(11$\bar{2}$0)-oriented rhombohedral RbSbTe$_{2}$ surface [R3m, No. 160], thickness t = 6.7 Å / HSE06 / EA: 3.17 eV
IrBa$_{3}$O$_{6}$, (010) film, thickness ≈ 12 Å, indices referred to the ordered cell, Se substituted for the outermost O / r2SCAN / workfunction: 4.00 eV
trigonal Al$_{8}$LaMg$_{3}$ [P3m1, No. 156], Ge incorporated on the Al sublattice (site 1 of 4), x_Ge = 12.5% / optB88-vdW / DOS within ~0.4 eV of E$_{F}$: 0.450 states/eV per atom
Sr2SnO4 [Cmce], Rh substituting for Sn, 1 in 4 / LDA / total spin moment per cell: 1 Bohr magnetons / largest local spin magnetic moment μ$_{spin}$: 0.575 Bohr magnetons